Calculated properties

BaNi4O8 [#166] was studied in r2SCAN+U, where its ΔHf equals -1.2 eV atom⁻¹.

Within DFT-r2SCAN, lanthanum dodecaboride [#225] is found to have a ΔHf of -0.2 eV atom⁻¹.

Within r2SCAN+rVV10, Tl2HgS2 [P-1] is found to have a ΔHf of -0.3 eV atom⁻¹.

Experimentally, NiGa (Pm-3m) has a formation enthalpy of -91 kJ/mol (B2). Within DFT-PBEsol, CsCl-type NiGa is found to have a ΔHf of -0.4 eV atom⁻¹.

Experimentally, Sr(NO3)2 (Pa-3) has a formation enthalpy of -978 kJ/mol (298 K). strontium nitrate [#205] was studied in DFT-HSE06, where its ΔHf equals -1.1 eV atom⁻¹.

LuSc5Ag6Sb8 [#160] (non-spin-polarized) was studied in r2SCAN+rVV10, where its ΔHf equals -0.6 eV atom⁻¹.

Within DFT-r2SCAN, monoclinic lithium metavanadate is found to have a ΔHf of -2.5 eV atom⁻¹.

BaCu2O4 [#65] was studied in HSE06+D3, where its ΔHf equals -1.2 eV atom⁻¹.